First-principles data

formula & symmetry & system & method & remark & defect formation enthalpy ΔH_f [eV] \\
\hline
Mg2VI6 & P-31m & neutral F interstitial, 27-atom cell, from the pure elements & r²SCAN+D3(BJ) & - & -2.10 \\
V₂W₃CN₄ & P3m1 & neutral nitrogen vacancy (Vac_N) (site 3 of 4), 40-atom supercell, referenced to the pure elements & r²SCAN+SOC & - & 0.30 \\
ordered CoGe₀.₃₇₅Si₀.₆₂₅ & R3 & neutral cobalt on the germanium site (CoGe), 64-atom supercell, referenced to the pure elements & r²SCAN+rVV10 & doubtful: the cells may be in different spin or electronic states, so their differences needn't come from the stated change & 0.66 \\
CrPt₂Al & P4/mmm & neutral chromium on the platinum site (CrPt), 32-atom supercell, referenced to the pure elements & DFT-r2SCAN & doubtful: the run may have ended in a false, metastable or unconverged electronic or spin state & 1.85 \\
CaRuO₄ & I4₁ & neutral oxygen vacancy (VO), 24-atom supercell, referenced to the pure elements & MACE-MPA-0 (machine-learned potential) & - & 2.16 \\
ordered Zr₂.₅Ti₀.₅Zn₂ & P4/mmm & neutral titanium vacancy (VTi), 40-atom supercell, referenced to the pure elements & DFT-HSE06 & doubtful: it includes the strain energy of another functional's geometry & 2.11 \\
Ir₂HgO₆ & P3̄1m & neutral iridium interstitial (Irᵢ), 27-atom supercell, referenced to the pure elements & AM05 & doubtful: it includes the strain energy of another functional's geometry & 0.76 \\
ordered Cs₁.₅Rb₀.₅Te & P4̄m2 & neutral cesium vacancy (VCs) (site 1 of 3), 24-atom supercell, referenced to the pure elements & DFT-r2SCAN & - & 2.84 \\
LaYInGa & P4mm & neutral yttrium vacancy (VY), 32-atom supercell, referenced to the pure elements & DFT-HSE06 & doubtful: it includes the strain energy of another functional's geometry & 1.53 \\
Ca2Ir3AuGe4 & P-4m2 & neutral Ge vacancy (site 2 of 3), 40-atom cell, from the pure elements & DFT (LDA) & doubtful: it includes the strain energy of another functional's geometry & 2.40 \\
Sr₂RuZnO₆ & I4/m & neutral oxygen vacancy (VO) (6-fold site), 40-atom supercell, referenced to the pure elements & DFT-r2SCAN & - & 1.25 \\
B₆P₂AsSb₃ & P3m1 & neutral boron on the antimony site (BSb) (site 2 of 3), 48-atom supercell, referenced to the pure elements & DFT-PBEsol & - & 1.22 \\
MgZn₆Se₅Te₂ & R3m & neutral tellurium vacancy (VTe) (next to 4 Zn), 42-atom supercell, referenced to the pure elements & DFT-HSE06 & doubtful: it includes the strain energy of another functional's geometry & 2.86 \\
Ti₅Ta₅Si₆ & Amm2 & neutral titanium on the tantalum site (TiTa) (next to 5 Si, 6 Ta and 4 Ti), 32-atom supercell, referenced to the pure elements & DFT-PBEsol & - & -0.24 \\
V2Pt3Se5Te5 & P1 & neutral Pt vacancy (site 1 of 3), 30-atom cell, from the pure elements & r²SCAN+rVV10 & doubtful: it includes the strain energy of another functional's geometry & 1.95 \\
KGaSb₄ & Pnma & neutral antimony vacancy (VSb) (site 3 of 4), 48-atom supercell, referenced to the pure elements & DFT-r2SCAN & - & 1.72 \\
Ga₆Al₂N₅As₃ & P1 & neutral gallium on the arsenic site (GaAs) (site 2 of 3), 32-atom supercell, referenced to the pure elements & DFT-HSE06 & doubtful: it includes the strain energy of another functional's geometry & 1.80 \\
ordered In₀.₄Al₀.₆As & Cm & neutral aluminum on the arsenic site (AlAs) (site 3 of 5), 30-atom supercell, referenced to the pure elements & r²SCAN+D4 & doubtful: it includes the strain energy of another functional's geometry & 3.75 \\
VCr₃ & Cmcm & neutral chromium vacancy (Vac_Cr) (next to 4 Cr and 4 V), 32-atom supercell, V-rich conditions & r²SCAN+rVV10 & - & 3.32 \\
Cd₄Hg₃ZnS₈ & Pm & neutral mercury on the cadmium site (HgCd) (site 3 of 4), 32-atom supercell, referenced to the pure elements & MACE-MPA-0 (machine-learned potential) & - & 1.03 \\
HfTa₂Pt₂S₁₀ & P1̄ & neutral platinum interstitial (Ptᵢ), 30-atom supercell, referenced to the pure elements & vdW-DF2 & doubtful: it includes the strain energy of another functional's geometry & 2.21 \\
Hf₅NiSb₃ & P6₃/mcm & neutral nitrogen interstitial (Nᵢ), 36-atom supercell, referenced to the pure elements & PET-OMat-S (machine-learned potential) & - & -1.26 \\
Sc2V2Ge2N & I4/mmm & neutral Sc vacancy, 35-atom cell, from the pure elements & PET-OMat-S (machine-learned potential) & - & 2.96 \\
CrTi₃C₂N₂ & P4mm & neutral nitrogen vacancy (VN) (next to 4 Cr and 2 Ti), 32-atom supercell, referenced to the pure elements & PET-OMat-S (machine-learned potential) & - & 1.46 \\
TaIr₂Cu & I4/mmm & neutral tantalum on the copper site (TaCu), 32-atom supercell, referenced to the pure elements & DFT-r2SCAN & - & -0.87 \\
NbRhCo4 & F-43m & neutral N interstitial, 24-atom cell, from the pure elements & DFT-PBEsol & - & 0.68 \\
In₂Ga₂PAs₃ & P4̄m2 & neutral indium vacancy (VIn), 32-atom supercell, referenced to the pure elements & MACE-MPA-0 (machine-learned potential) & - & 2.40 \\
HfTi₃Ni₃Si₅ & Pm & neutral silicon on the titanium site (SiTi) (next to 3 Ni, 7 Si and 2 Ti), 24-atom supercell, referenced to the pure elements & DFT-HSE06 & doubtful: it includes the strain energy of another functional's geometry & -0.24 \\
BaBiSe₃ & P1̄ & neutral selenium on the bismuth site (SeBi), 30-atom supercell, referenced to the pure elements & DFT-HSE06 & doubtful: it includes the strain energy of another functional's geometry & 2.06 \\
ZrTi₃NbN₅ & R3m & neutral niobium on the zirconium site (NbZr), 40-atom supercell, referenced to the pure elements & DFT-r2SCAN & doubtful: the cells may differ in a second way, such as a distortion that only some of them made, so their differences needn't come from the stated change & 1.14 \\
Zn3S2Te & Imm2 & neutral Zn vacancy (next to 3 S and 1 Te), 30-atom cell, from the pure elements & DFT-r2SCAN & - & 3.26 \\
Sr₃Au₄Cu₂ & C2/m & neutral oxygen interstitial (Oᵢ), 27-atom supercell, referenced to the pure elements & mBEEF & doubtful: it includes the strain energy of another functional's geometry & -2.86 \\